Compound  Space group  Theory  Bulk modulus K [GPa]
Ta3Pd  Cmmm  LDA  227
Be2Cd2SeTe3  Amm2  PET-OMat-S (machine-learned potential)  46
MgPb3Sn2Te6  P3m1  PBEsol  46
ordered Mg0.75Cd0.25O  Cmmm  PBEsol  154
ordered Ta0.25Nb0.75As  C2  PET-OMAD-S (machine-learned potential)  161
Ca4BiTe2Cl  I4/mmm  PET-OMAD-S (machine-learned potential)  34
PbGe8Si3  P3m1  PET-OMAD-S (machine-learned potential)  63
CaPdGa6  P4/mmm  HSE06  71